1. cubic PbNbF<sub>6</sub> (Fm-3m): GGA-PBEsol formation energy -2.70 eV/atom
2. monoclinic AlIn<sub>3</sub>Ga<sub>2</sub>Te<sub>6</sub> (Cm): DFT-LDA formation energy -0.28 eV/atom
3. tetragonal Sc<sub>5</sub>Pd<sub>4</sub>Al (P4/mmm): GGA-PBEsol formation energy -0.81 eV/atom
4. triclinic Zn<sub>7</sub>Ga<sub>3</sub> (P-1): GGA-PBEsol formation energy 0.04 eV/atom
5. tetragonal HfFe<sub>2</sub>Al (P4/mmm): GGA-PBEsol formation energy -0.35 eV/atom
6. tetragonal Fe<sub>2</sub>Pt<sub>3</sub>Ni (P4/mmm): PET-OMat-S (machine-learned potential) formation energy -0.20 eV/atom
7. tetragonal CaBi<sub>2</sub>F<sub>8</sub> (I4/mmm): r²SCAN+SOC (remark: doubtful: it includes the strain energy of another functional's geometry) formation energy -2.87 eV/atom
8. tetragonal SrRhGe<sub>3</sub> (I4mm): r²SCAN formation energy -0.60 eV/atom
9. TiSe (P-6m2): r²SCAN-L (remark: doubtful: it includes the strain energy of another functional's geometry) formation energy -1.19 eV/atom; vs expt.: TiSe (phase not stated): formation enthalpy -1.15 eV/atom (298.15 K, provisional value, uncertainty 42 kJ/mol, phase homogeneity range uncertain, calorimetry)
10. rhombohedral InGa<sub>2</sub>AlO<sub>6</sub> (R-3): HSE formation energy -2.07 eV/atom
11. hexagonal La<sub>6</sub>IrTe<sub>2</sub> (P-62m): DFT-LDA (remark: doubtful: it includes the strain energy of another functional's geometry) formation energy -0.94 eV/atom
12. monoclinic Sn<sub>3</sub>Si<sub>2</sub>GeN<sub>8</sub> (Cm): GGA-PBEsol (remark: doubtful: two programs disagree under PBEsol) formation energy -0.18 eV/atom